Computed values

Calculations on the etch step (*Ge)2(*GeCl)GeCl + HF(g) → (*Ge)2GeClF + *GeHCl (HF breaking the Ge-Ge dimer bond) on Ge(100)-2×1 with the dangling bond of every dimer atom saturated by one Cl (A_cell = 1.28 nm²) with HSE06-D3(BJ)//r2SCAN+rVV10 with a ωB97M-V cluster correction (remark: not checked against measurements) yield an adsorption energy before reaction (negative if bound) of -0.27 eV.
Calculations on gaseous TeCl(NMe2) (name: chloro(dimethylamido)tellurium) with B2GP-PLYP-D3(BJ)//ωB97X-D3(BJ) (remark: not checked against measurements; the ion is at best metastable) yield an adiabatic ionization energy of 7.81 eV.
With PBEsol ΔSCF on r2SCAN+rVV10 geometries, we obtain for a C atom (in C2H6N; bonded to 3 H and N; one of 2 alike) of reacted Sn(NMe2)4 (split into C6H18N3Sn (on In) and C2H6N (on P)) on pristine InP(110) (coverage 0.68 × 10¹⁴ cm⁻²) (remark: its lab check passed, but had no case like this; other products may be lower) a core-level C 1s binding energy (from the vacuum level of the adsorbate-free surface, calibrated to one measured line) of 290.37 eV.
Calculations on a Zn atom (bonded to 3 O; to 4 O without the defect; 2.22 Å from the defect) at an O vacancy (charge 0; the missing O was bonded to 4 Zn; nearest metals Zn at 1.5 Å, Zn at 1.6 Å, Zn at 1.9 Å, Zn at 2.2 Å and Zn at 3.1 Å) in amorphous Ga-Zn-O with Ga:Zn = 1:2 with LAK on r2SCAN geometries (remark: such values missed their lab check; a learned potential made the glass) yield a quadrupole coupling C_Q of ⁶⁷Zn of 37.2 MHz.